DFT results

Crystal, Case, Theory, Remark, Harmonic wavenumber [cm-1]
amorphous SiO2 with 4.1 OH/nm², "band of the antisymmetric N-C stretch of CH3 bonded to N (mixed with the antisymmetric Si-O stretch of O bonded to two Si; the lower in wavenumber of 2 such; one mode per cell) at the reacting site after the step O-H* + SiMe2(NMe2)2 → O-SiMe(NMe2)2* + CH4, cell area 1.5 nm²", r²SCAN+rVV10, "such values missed their lab check in r2SCAN+rVV10; one small patch, and a learned potential made the glass; the product may have lower forms", 1143